First-principles data

According to r2SCAN+rVV10, the reaction SiH3CH3(g) → SiH2CH3* + H* (dissociative adsorption) at two neighbouring atoms of a step's edge (bare C and bare C) on otherwise H-terminated 4H-SiC(0001) with bilayer steps (2.62 nm² cell) has a length of the new Si-C bond in the product of 1.93 Å and a length of the new H-C bond in the product of 1.10 Å.